Calculated properties

Task: estimate the LAK on r2SCAN geometries result for an O atom (bonded to 2 In and 1 Ga; 2.79 Å from the defect) at interstitial H (charge -1; as a hydroxyl; nearest metals Zn at 2.6 Å, Zn at 2.7 Å, Zn at 2.8 Å, In at 2.9 Å and In at 3.3 Å) in amorphous InGaZnO4 cooled from the melt at 270 K/ps (remark: such values missed their lab check; a learned potential made the glass; metals trap two of the electrons, and in HSE06 such forms are almost never as stable as charge +1; includes a lasting rearrangement of the glass).
Answer: ¹⁷O NMR quadrupolar coupling parameter C_Q 5.31 MHz

Task: estimate the HSE06-D3(BJ)//r2SCAN+rVV10 with a ωB97M-V cluster correction result for the etch step (*O)3Si(CF3) + HCl(g) → (*O)2SiCl(CF3) + *OH (HCl breaking the Si-O back bond) on (101)-oriented α-cristobalite SiO2 with 4.9 single surface silanol groups per square nanometer (1.63 nm² cell) (remark: r2SCAN+rVV10 missed its lab check on barriers).
Answer: energy barrier from the adsorbed reactants to the transition state 1.72 eV, transition state energy ETS referenced to the free reactants 1.33 eV and backward barrier 1.03 eV